DFT results

orthorhombic ScNiB3 [Cmcm] / DFT-r2SCAN / Sc 3d contribution to N(EF) in states per eV per Sc atom: 0.23 / Ni 3d contribution to N(EF) in states per eV per Ni atom: 0.35 / B 2p contribution to N(EF) in states per eV per B atom: 0.10
monoclinic CdVCl4 [C2/m] / r2SCAN+U+rVV10 / average net Bader charge per Cd atom: 1.20 e / average net Bader charge per V atom: 1.45 e / average net Bader charge per Cl atom: -0.66 e
rhombohedral K4Pa3USe8 [R-3m] / r2SCAN+rVV10 / magnetic moment: 0.00 μ_B/atom
monoclinic RaGdCl5 [C2/c] / r2SCAN+rVV10 / spontaneous magnetization: 0.44 T
tetragonal Co2ZnGa5 [P4_2/m] / DFT-r2SCAN (remark: metallic, and in good metals electrons carry most of the heat) / ratio of bulk modulus to shear modulus: 1.58 / longitudinal speed of sound: 5.36 km/s / shear sound velocity: 3.14 km/s / mean sound speed: 3.48 km/s / Debye temperature: 418 K / minimum lattice contribution to the thermal conductivity: 1.1 W/m-K
orthorhombic Ta2NbRh3 [Pmma] / DFT-r2SCAN / Nb–Rh nearest-neighbor distance: 2.73 Å / Ta–Rh nearest-neighbor distance: 2.73 Å
tetragonal ZrNbRu2 [P4/mmm] / DFT-r2SCAN / (ρλ)_max (worst transport axis): 11.0 ×10⁻¹⁶ Ω m² / current spin polarisation P: 6 %
tetragonal BaPd2F11 [I4/mcm] / DFT-r2SCAN / elastic tensor component C11: 63.1 GPa / elastic tensor component C12: 41.9 GPa / elastic tensor component C13: 31.0 GPa / elastic tensor component C33: 43.5 GPa / elastic tensor component C44: 18.2 GPa / elastic tensor component C66: 16.2 GPa
monoclinic AgHfGeO5 [C2/c] / DFT-HSE06 / computed direct gap Eg^dir: 2.24 eV / computed Eg^SOC: 2.11 eV
Ca2GeO4 [Pnma] / DFT-r2SCAN / electron effective mass: 0.48 m₀
tetragonal VCoRu2 [P4/mmm] / DFT-r2SCAN / cell volume per atom: 12.6 A^3/atom
tetragonal VRh3Al2 [P4/mmm] / DFT-r2SCAN / V 3d contribution to N(EF) in states per eV per V atom: 0.93 / Rh 4d contribution to N(EF) in states per eV per Rh atom: 0.29 / Al 3p contribution to N(EF) in states per eV per Al atom: 0.089
trigonal RbNa2RhH6 [P-3m1] / DFT-r2SCAN / rubidium electric field gradient (Vzz): -17.1 ×10²¹ V/m² / Rb quadrupolar asymmetry parameter ηQ: 0.00 / magnitude of the Rb quadrupole coupling constant: 55.0 MHz / highest-frequency Rb NQR line: 27.5 MHz / sodium electric field gradient (Vzz): 1.54 ×10²¹ V/m² / Na quadrupolar asymmetry parameter ηQ: 0.00
trigonal NaCaMoF6 [P-31c] / r2SCAN+U / average volume of sodium atoms by Bader partitioning: 8.7 Å³ / average volume of calcium atoms by Bader partitioning: 12.1 Å³ / average volume of molybdenum atoms by Bader partitioning: 13.3 Å³ / average volume of fluorine atoms by Bader partitioning: 16.0 Å³
Sb2O3 [Fd-3m] / r2SCAN+rVV10 shifted to the HSE06 gap / lowest photon energy with direct absorption coefficient α_dir ≥ 10 μm⁻¹: 4.51 eV / direct optical absorption coefficient α at λ = 589 nm: 0.00 per μm / ideal solar cell efficiency η (thickness L = 0.5 μm, direct absorption): 0.0 %
monoclinic RuBiSb [P2_1/c] / DFT-HSE06 / computed direct gap Eg^dir: 0.59 eV / computed Eg^SOC: 0.44 eV / computed smallest same-k valence-to-conduction gap with SOC: 0.69 eV
monoclinic Pd7In3 [C2/m] / DFT-r2SCAN / elastic tensor component C11: 229 GPa / elastic tensor component C12: 133 GPa / elastic tensor component C13: 103 GPa / elastic tensor component C22: 202 GPa / elastic tensor component C23: 127 GPa / elastic tensor component C33: 217 GPa
tetragonal Ra2PoO [P4/nmm] / r2SCAN+rVV10 / electron effective mass: 0.37 m₀
orthorhombic Zn3Fe2O7 [Cmc2_1] / r2SCAN+U shifted to the HSE06 gap / refractive index na at 589 nm: 3.91 / refractive index for 589 nm light polarised parallel to the b-axis: 3.51 / real part of the refractive index for E ∥ c at 589 nm: 4.22
tetragonal LaPt2P2 [I4/mmm] / DFT-r2SCAN / abs. cross section per particle volume (small sphere in water, 400–700 nm): 13 μm²/μm³ / abs. cross section per particle volume (small sphere in water, 700–1350 nm): 4.9 μm²/μm³
orthorhombic Pd2PtCu [Cmmm] / DFT-r2SCAN / real part of the relative permittivity at 633 nm: -16 / Im(ε) at 633 nm: 17
orthorhombic Zr3SbN [Cmcm] / DFT-r2SCAN / bare plasma frequency ωpl: 2.74 eV / root mean square (RMS) electron velocity on the Fermi surface: 3.65 ×10⁵ m/s / λ × ρ0: 25.7 ×10⁻¹⁶ Ω m² / min. plasma freq.: 2.08 eV / Drude plasma energy (maximum over directions): 3.15 eV / ρλ product along the best axis: 20.3 ×10⁻¹⁶ Ω m²
tetragonal KRh2P2 [I4/mmm] / DFT-r2SCAN / per-atom electron population of the occupied K(3p) states: 6.0 / EF-referenced center of mass of the occupied K 3p partial DOS: -15.20 eV / per-atom electron population of the occupied Rh(4d) states: 8.2 / EF-referenced center of mass of the occupied Rh 4d partial DOS: -4.05 eV / per-atom electron population of the occupied P(3p) states: 3.6 / EF-referenced center of mass of the occupied P 3p partial DOS: -4.52 eV
monoclinic Cs2Tm2USe6 [C2/m] / r2SCAN+rVV10 / enthalpy of formation: -1.90 eV atom⁻¹